Simulation summary

Calculations on amorphous In47Sn30Zr23 oxide with r²SCAN (remark: a learned potential made the glass) yield a low-frequency dielectric constant of 17.9.
With r²SCAN, we obtain for amorphous Y2O3-doped ZrO2 (12.4 mol% Y2O3) (remark: a learned potential made the glass) a low-frequency dielectric constant of 20.7.